DFT results

- cesium chromium telluride CsCrTe2 (R3m), pressure: 1 GPa: SCAN magnetization M 0.75 μ_B/atom
- Mn-Fe-Pt-Pd compound MnFe11Pt2Pd2 (Amm2), -2.4% (100) biaxial strain, out-of-plane dimension fixed: DFT-PBEsol magnetization M 2.01 μ_B/atom
- Co-Ni-Cu compound Co2NiCu4 (P1), lattice parameters set to Co2PtCu4 values: DFT-PBEsol magnetization M 0.52 μ_B/atom
- Ca3Ni2O5 (Cmmm): DFT-PBEsol magnetization M 0.06 μ_B/atom
- titanium chromium aluminum nitride Ti4CrAlN2 (P-6m2): PBEsol+SOC magnetization M 0.30 μ_B/atom
- MnN2Se2 (P-3m1), +3% (0001) biaxial strain, out-of-plane dimension fixed: DFT-HSE06 magnetization M 0.60 μ_B/atom
- GeCrF6 (R-3): DFT-HSE06 magnetization M 0.50 μ_B/atom
- Fe-Pt-Pd compound Fe2Pt3Pd7 (C2/m), lattice parameters set to Fe2Pt3Ni7 values: SOGGA magnetization M 0.71 μ_B/atom